* the gas-phase reaction Ti(OMe)3(OiPr) → Ti(OH)(OMe)3 + propene: ωB97M-V//PBE0-D3(BJ) in PySCF (remark: not checked against measurements) ΔrH(298 K) 70.8 kJ mol⁻¹
* homogeneous gas-phase conversion of TaCl5 to Ta(N(CH3)2)Cl4 by ligand exchange with Al(N(CH3)2)3 releasing Al(N(CH3)2)2Cl: ωB97M-V//ωB97X-D3(BJ) (remark: not checked against measurements) reaction enthalpy ΔHr (298 K) -79.0 kJ mol⁻¹, Gibbs free energy of reaction at 100 °C and 1 bar -91.2 kJ mol⁻¹, Gibbs free energy of reaction at 200 °C and 1 bar -94.3 kJ mol⁻¹, Gibbs free energy of reaction at 300 °C and 1 bar -97.5 kJ mol⁻¹, Gibbs free energy of reaction at 400 °C and 1 bar -100.6 kJ mol⁻¹
* gas-phase reaction Nb((CH3)3CN)(N(CH3)2)3 → Nb(CH3C(CH3)N)(N(CH3)2)3 + CH3: RPBE//PBE0-D3(BJ) (remark: not checked against measurements) heat of reaction, ΔH, at 298 K 216.9 kJ mol⁻¹
* gas-phase reaction PF3 → PF2 + F: r2SCAN-D4//PBE0-D3(BJ) heat of reaction, ΔH, at 298 K 536.7 kJ mol⁻¹
* gas-phase reaction Al(N(CH3)2)F2 → Al(N(CH3)2)F + F: r2SCAN-D4//PBE0-D3(BJ) (remark: not checked against measurements) heat of reaction, ΔH, at 298 K 640.5 kJ mol⁻¹
* gas-phase reaction MoOCl3 → MoCl3 + O: ωB97M(2)//PBE0-D3(BJ) (remark: not checked against measurements) heat of reaction, ΔH, at 298 K 612.1 kJ mol⁻¹
* the gas-phase ligand exchange Mo(CH2CHCH2)Cp(CO)2 + Si2H6 → MoHCp(CO)2 + CH2CHCH2SiH2SiH3: r2SCAN-D4//ωB97X-D3(BJ) (remark: not checked against measurements) reaction enthalpy ΔHr (298 K) 154.1 kJ mol⁻¹
* the gas-phase ligand exchange MoF6 + SiH2I2 → MoF5I + SiH2FI: ωB97M-V//ωB97X-D3(BJ) (remark: not checked against measurements) reaction enthalpy ΔHr (298 K) -5.7 kJ mol⁻¹, Gibbs free energy of reaction at 100 °C and 1 bar -13.7 kJ mol⁻¹, Gibbs free energy of reaction at 200 °C and 1 bar -15.6 kJ mol⁻¹, Gibbs free energy of reaction at 300 °C and 1 bar -17.5 kJ mol⁻¹, Gibbs free energy of reaction at 400 °C and 1 bar -19.3 kJ mol⁻¹
* gas-phase reaction BHCl2 → BCl + HCl: r2SCAN-D4//PBE0-D3(BJ) (remark: not checked against measurements) heat of reaction, ΔH, at 298 K 367.8 kJ mol⁻¹
* gas-phase protolysis Cu(acac)2 + CH3OH → Cu(CH3O)(acac) + Hacac, Hacac: acetylacetone (enol), acac: acetylacetonate: PBE0-D3(BJ)//ωB97X-D3(BJ) (remark: the same calculation in ωB97M-V missed its lab check on transition metals' reaction enthalpies) reaction enthalpy ΔHr (298 K) 97.5 kJ mol⁻¹
* gas-phase reaction Al(C2H5)2Br → AlH(C2H5)Br + C2H4: PBE0-D3(BJ) (remark: the same calculation in ωB97M-V missed its lab check) heat of reaction, ΔH, at 298 K 139.4 kJ mol⁻¹, reaction entropy change, ΔSr, at 298 K and 1 bar 152 J/(mol K)
* WOCl4 + HCl → W(OH)Cl5 (addition, gas phase): ωB97M-V//ωB97X-D3(BJ) (remark: not checked against measurements) reaction enthalpy ΔHr (298 K) 41.5 kJ mol⁻¹, Gibbs free energy of reaction at 100 °C and 1 bar 90.8 kJ mol⁻¹, Gibbs free energy of reaction at 200 °C and 1 bar 104.2 kJ mol⁻¹, Gibbs free energy of reaction at 300 °C and 1 bar 117.4 kJ mol⁻¹, Gibbs free energy of reaction at 400 °C and 1 bar 130.5 kJ mol⁻¹
* gas-phase reaction Ti(CH3)Cl3 → Ti(CH3)Cl2 + Cl: rev-vdW-DF2//PBE0-D3(BJ) (remark: not checked against measurements) heat of reaction, ΔH, at 298 K 446.6 kJ mol⁻¹
* gas-phase reaction SiH2(NMe2)2 → Si(NMe2)2 + H2: CCSD(T)//PBE0-D3(BJ) ΔrH(298 K) 132.0 kJ mol⁻¹
* the gas-phase insertion YCl3 + SiH2 → Y(SiH2Cl)Cl2: r2SCAN-D4//ωB97X-D3(BJ) (remark: the same calculation in ωB97M-V missed its lab check on transition metals' reaction enthalpies; the bond is only partly broken in the product) reaction enthalpy ΔHr (298 K) -177.3 kJ mol⁻¹
* vapor-phase SiH2 insertion into a bond of AlH(CH3)2 producing Al(SiH3)(CH3)2: CCSD(T)//ωB97X-D3(BJ) reaction enthalpy ΔHr (298 K) -227.2 kJ mol⁻¹
* gas-phase reaction Al(N(CH3)2)(C2H5)2 → Al(N(CH3)2) + CH3CH2CH2CH3: PBE0-D3(BJ) (remark: not checked against measurements) heat of reaction, ΔH, at 298 K 98.5 kJ mol⁻¹, reaction entropy change, ΔSr, at 298 K and 1 bar 138 J/(mol K)
* gas-phase reaction MoO2Br2 + SiH3OH → MoO(OSiH3)(OH)Br2, second reactant: a molecular model of a lone silanol, in its smallest model; surface modeled: silica: r2SCAN-D4//ωB97X-D3(BJ) (remark: not checked against measurements) reaction enthalpy ΔHr (298 K) -26.1 kJ mol⁻¹
* abstraction reaction TiF4 + SiH3 → TiF3 + SiH3F in the gas phase: PBE0-D3(BJ)//ωB97X-D3(BJ) (remark: the same calculation in ωB97M-V missed its lab check on transition metals' reaction enthalpies) reaction enthalpy ΔHr (298 K) -66.2 kJ mol⁻¹
* gas-phase reaction ZrEt4 + H2O → ZrEt3(OH) + C2H6: ωB97M-V//PBE0-D3(BJ) (remark: not checked against measurements) ΔrH(298 K) -199.6 kJ mol⁻¹, reaction Gibbs free energy at 298 K and 1 bar -198 kJ mol⁻¹, reaction Gibbs free energy at 500 K and 1 bar -199 kJ mol⁻¹, reaction Gibbs free energy at 700 K and 1 bar -201 kJ mol⁻¹
* gas-phase reaction Bi(OMe)3 → BiH(OMe)2 + HCHO: r2SCAN-D4//PBE0-D3(BJ) (remark: not checked against measurements) ΔrH(298 K) 137.1 kJ mol⁻¹
* the gas-phase ligand exchange TiCl4 + Al(C2H5)3 → Ti(C2H5)Cl3 + Al(C2H5)2Cl: r2SCAN-D4//ωB97X-D3(BJ) (remark: not checked against measurements) reaction enthalpy ΔHr (298 K) -26.4 kJ mol⁻¹
* gas-phase reaction LaCl3 + NH3 → LaCl2(NH2) + HCl: ωB97M(2)//PBE0-D3(BJ) (remark: not checked against measurements) ΔrH(298 K) 117.9 kJ mol⁻¹
* gas-phase reaction SiBr(CH3)3 → SiBr(CH3)2 + CH3: PBE0-D3(BJ) (remark: not checked against measurements) heat of reaction, ΔH, at 298 K 371.6 kJ mol⁻¹, reaction entropy change, ΔSr, at 298 K and 1 bar 173 J/(mol K)